formula	system	functional	remark	decadic logarithm of the reaction probability per incident molecule at 250 °C
TiN (100), bare	reaction [C4H9S]* + AlH3(NMe3) → H* + [C4H9S]AlH2(NMe3) (AlH3(NMe3) = trihydrido(trimethylamine)aluminium) at a full inhibitor layer of butanethiol (bound by BuSH → C4H9S* + ½ H2; 5.6 per nm²), less one molecule per cell,, A = 1.78 nm², P = 10 Pa	transition-state theory on optB88-vdW//r2SCAN+rVV10	not checked against measurements; from a constrained structure, not a true saddle; the products lie above the transition state; the reference layer relaxed to a lower form; the top may be a constrained point on the way into the layer; with estimated vibrations	-9.0